compound	symmetry	method	remark	ΔHf [eV/atom]
SrCaMgPBi	Cmc21	DFT-HSE06	-	-1.03
MgCaBa2N8	C2	DFT-PBEsol	-	-0.43
GeSi11	P3m1	DFT-HSE06	doubtful: it includes the strain energy of another functional's geometry	0.02
AgSrBaGe	R3m	PET-MAD-S 1.6 (machine-learned potential)	-	-0.49